InCu2PSe4 in I-42m by vdW-DF-cx (remark: without LO-TO splitting) -> highest zone-center phonon 230 cm⁻¹
TaMoC2 in P-6 by SOGGA -> volume 11.2 Å³ per atom
Sr2AuAs in R3m by MACE-MPA-0 (machine-learned potential) (remark: without LO-TO splitting) -> highest zone-center phonon 146 cm⁻¹
CsKHgSe2 in I-4m2 by MS1 -> volume 36.0 Å³ per atom
Sc2InGaS6 in Pm by rev-vdW-DF2 -> volume 23.5 Å³ per atom
Mg3Ti4Al in P4/mmm, on the lattice of Mg3Sc4Al by DFT-HSE06 -> magnetic moment 0.72 μB per atom
Mg5ZnO6 in P4/mmm, at 3 GPa by DFT-r2SCAN -> calculated band gap 3.65 eV
W4C3 in Cmmm by r2SCAN+SOC -> formation energy 0.08 eV per atom
B2NP in Pmn2_1, -2.25% uniaxial deformation along [010], cell otherwise fixed by DFT-HSE06 -> calculated band gap 1.43 eV
CaCuMnGe2 in I-4m2 by PBEsol+DMFT -> largest lasting moment of a d shell in the paramagnet 3.247 μB, largest instantaneous moment of a d shell 3.446 μB
Ti2Ag3 in C2/m by EAM (force field) -> volume 17.6 Å³ per atom
Cs2CaS2O8 in R-3m by MACE-MPA-0 (machine-learned potential) -> bulk modulus 33 GPa